Simulation summary

Task: estimate the PBE0-D3(BJ)//ωB97X-D3(BJ) result for gaseous SrO (name: strontium monoxide) (remark: not checked against measurements).
Answer: vertical ionization potential 6.44 eV, adiabatic ionization potential 6.38 eV, vertical electron affinity EA_v 0.72 eV, adiabatic electron affinity EA_ad 0.74 eV and anion VDE 0.80 eV